When NdPaO4 [R-3m] is calculated with DFT (r2SCAN) (remark: 4f levels left out), the formation energy with spin-orbit coupling is -3.973 eV/atom.
We ran DFT (r2SCAN) on Ca2TmPaO6 [R3, rhombohedral] (remark: 4f levels left out) and found that its formation energy with spin-orbit coupling is -3.695 eV/atom.
We ran r2SCAN+rVV10 on Fr2AmCl8 [C2/m, monoclinic] and found that its formation energy with spin-orbit coupling is -1.824 eV/atom.
When K3Er3NpS8 [R-3m, rhombohedral] is calculated with r2SCAN+rVV10 (remark: 4f levels left out), the formation energy with spin-orbit coupling is -2.119 eV/atom.
When Au4InBi [F-43m, cubic] is calculated with DFT (r2SCAN), the formation energy with spin-orbit coupling is 0.002 eV/atom.
When Cs3Sm3NpS8 [R-3m, rhombohedral] is calculated with r2SCAN+rVV10 (remark: 4f levels left out), the formation energy with spin-orbit coupling is -2.094 eV/atom.
We ran DFT (r2SCAN) on Li2DyNpO6 [R-3, rhombohedral] (remark: 4f levels left out) and found that its formation energy with spin-orbit coupling is -2.922 eV/atom.
When Cs2Tb2NpSe6 [C2/m, monoclinic] is calculated with r2SCAN+rVV10 (remark: 4f levels left out), the formation energy with spin-orbit coupling is -1.931 eV/atom.
We ran DFT (r2SCAN) on Pr2NpO6 [Pnnm, orthorhombic] and found that its formation energy with spin-orbit coupling is -3.423 eV/atom.
We ran r2SCAN+rVV10 on HoUSe4 [C2/m, monoclinic] (remark: 4f levels left out) and found that its formation energy with spin-orbit coupling is -1.648 eV/atom.
When Ba2LaCo2TaO8 [P4/mmm, tetragonal] is calculated with DFT (r2SCAN), the formation energy with spin-orbit coupling is -2.732 eV/atom.
We ran r2SCAN+rVV10 on DyPaS4 [P2/m, monoclinic] (remark: 4f levels left out) and found that its formation energy with spin-orbit coupling is -2.004 eV/atom.